DFT results

With r²SCAN, we obtain for PdSnAs2 (C2/m) a formation energy of -0.22 eV/atom.
With r²SCAN+U+rVV10, we obtain for Fr3FeCl5 (I4/mcm) an energy above hull of 15 meV/atom, a density of 4.71 g/cm³ and a formation energy with spin-orbit coupling of -1.915 eV/atom.
Calculations on RbSbTeO6 (P312, #149) with HSE yield a theoretical least direct gap of 4.73 eV, a theoretical band gap with spin-orbit coupling of 4.58 eV and a theoretical least direct gap with spin-orbit coupling of 4.73 eV.
Calculations on CaAl2As2O7 (R32) with r²SCAN yield an electron density of states mass of 4.7 m_e, an effective density of conduction states at 300 K of 2.5e+20 per cm³, a distance to the next conduction band of 0.87 eV, a hole mass of 8.9 m_e, a hole density of states mass of 16 m_e and an effective density of valence states at 300 K of 1.6e+21 per cm³.